Calculated properties

[DFT-r2SCAN] CuAu in Pm3̄m, no. 221, +1.2% biaxial strain in the (001) plane: computed band gap Eg = 0.0 eV
[DFT-r2SCAN] AsOF in Cc, +2% biaxial strain in the (100) plane: CBM effective mass = 0.89 mₑ
[PBEsol+DMFT] FeTa₆P₂ in P6̄2m, no. 189, +2.25% shear strain between [1-100] and [11-20]: largest persistent d-electron local moment in the paramagnet = 0.183 μ_B, maximum instantaneous local moment of a d shell = 1.732 μ_B, quasiparticle mass enhancement 1/Z = 1.061
[rVV10] C12H14MnN4O14 in P-1: max. atomic spin moment ms = 3.612 μ_B
[HSE06+BSE] beta-Y2Si2O7 in C2/m, at 3 GPa: n(589 nm) with excitonic effects = 1.847 [experiment: Y2Si2O7 (phase not stated) at ambient pressure: refractive index = 1.744 (at 589 nm, greatest principal value)]
[DFT-PBEsol] PbInScCl₆ in P312, no. 149: atomic volume = 31 Å3/atom
[rev-vdW-DF2] NbMoS₄ in P6̄m2, no. 187: computed band gap Eg = 0.0 eV
[DFT-PBEsol] ordered Sn₀.₅Si₀.₁₂₅Ge₀.₃₇₅ in R3m, no. 160, -0.75% uniaxial strain along [0001]: atomic volume = 28 Å3/atom
[PET-OMAD-S (machine-learned potential)] Sc2TiNbGe2 in P-4m2, -1.5% biaxial strain in the (001) plane: E_strained − E_unstrained = 4.714 meV/atom, mean biaxial stress (tension positive) = -2.787 GPa
[DFT-HSE06] Ga₃In₃NP₄As in P1, no. 1, +1.5% biaxial strain in the (010) plane, other dimensions held: mean NN distance = 2.273 Å, shortest bond length from Ga to its first coordination sphere = 1.980 Å, maximum first-shell Ga–neighbour separation r_max = 2.431 Å
[MACE-MPA-0+D3(BJ) (machine-learned potential)] ordered In₀.₂₅Al₀.₇₅N in Pm, no. 6, +3% biaxial strain in the (001) plane, other dimensions held: E_strained − E_unstrained = 26.27 meV/atom, mean biaxial stress (tension positive) = 11.48 GPa
[DFT-PBEsol] DyNiAl2 in Cmcm: atomic volume = 17 Å3/atom
[DFT (LDA)] Hg₂ZrSb in I4̄m2, no. 119: atomic volume = 21 Å3/atom
[rev-vdW-DF2] magnesium metagermanate ilmenite: ΔEf = -2.3 eV per atom [experiment: MgGeO3 (phase not stated): formation enthalpy = -1208.3 kJ/mol, or -2.5046 eV/atom (298 K)]
[DFT-PBEsol] Al₃PtCo₂ in P3m1, no. 156: net spin moment = 0.5 Bohr magnetons per atom
[r2SCAN+rVV10] CoHf₆Se₂ in P6̄2m, no. 189, +2.4% uniaxial strain along [1-100], other dimensions held: computed band gap Eg = 0.0 eV
[DFT (LDA)] Na₂O (sodium oxide) in Fd3̄m, no. 227, -2% biaxial strain in the (111) plane: computed lowest direct bandgap = 1.293 eV
[rMS-RPBEl] FeRuP₄ in P2/m, no. 10 (remark: doubtful): direction-averaged hole mass mh (harmonic mean) = 0.374 mₑ
[DFT-HSE06] PdPbBN in P4/nmm, no. 129 (remark: doubtful: it includes the strain energy of another functional's geometry): ΔEf = 0.0 eV per atom
[PET-OMat-S (machine-learned potential)] Tl₂SiSTe₂ in I4mm, no. 107: softest optical mode frequency at q = 0 (negative if unstable) = -48.67 cm^-1
[MN12-SX] C₈H₄N₂Se₂ in P2₁/c, no. 14, at 0.5 GPa: computed lowest direct bandgap = 3.692 eV
[DFT-PBEsol] Sn₃Zn₃TaZr₂Mg₃ in P1̄, no. 2, P-1 order with 56% unlike pairs: ΔEf = -0.2 eV per atom
[TASK] Cd2HgSeTe2 in Imm2: DOS within ~0.2 eV of EF = 0.374 states/eV per atom
[SevenNet-0 (machine-learned potential)] Ta2Ag9Ni in P4/mmm (remark: doubtful: it relaxed to a cell whose proportions differ from the given one's by over 8%; without LO-TO splitting): highest phonon wavenumber at q = 0 (without LO–TO splitting) = 168 cm^-1
[DFT-PBEsol] Bi₂BaO₆ in C2/c, no. 15 (remark: doubtful: it relaxed to a cell whose proportions differ from the given one's by over 8%): ΔEf = -1.4 eV per atom
[DFT-PBEsol] Ru₃WNb₂Ti₂ in P4mm, no. 99 (remark: without LO-TO splitting): highest phonon wavenumber at q = 0 (without LO–TO splitting) = 344 cm^-1
[DFT-PBEsol] CoLa₂PbSrTe₂O₁₂ in R3, no. 146, on the lattice of BaSrLa2CoTe2O12: net spin moment = 0.2 Bohr magnetons per atom
[DFT-r2SCAN] AuAg in I41/amd, started as Fddd: mass density = 14.54 g/cm3, mean NN distance = 2.900 Å, unit-cell parameter a = 4.139 Å, unit cell dimension c = 8.129 Å, smallest separation between any gold atom and another atom = 2.900 Å
[PBE0] SnPb₇S₆Se₂ in P2/m, no. 10, -1.5% biaxial strain in the (100) plane: computed lowest direct bandgap = 0.959 eV
[DFT-r2SCAN] Cu9In4 in P-43m: DOS within ~0.4 eV of EF = 0.183 states/eV per atom
[DFT-PBEsol] NiGdGe in P6₃/mmc, no. 194: atomic volume = 18 Å3/atom
[MGGAC] AlNi₆Ti in Pmm2, no. 25: DOS within ~0.2 eV of EF = 0.731 states/eV per atom